r²SCAN on HSE06 geometries predicts that Au substituting for Ga (AuGa) in wurtzite GaN (space group P63mc) (charge +1, spin 3/2, about C3v symmetry, nucleus: N with 4 Ga at 1.94 to 1.95 Å, 4.92 Å from the atom with the most spin, mean of 3 alike) (remark: in a test radical the isotropic part was over 25% off the all-electron value) has an isotropic ¹⁴N hyperfine coupling a of 1.13 MHz and an axial ¹⁴N hyperfine coupling b (A∥ = a + 2b) of 0.53 MHz.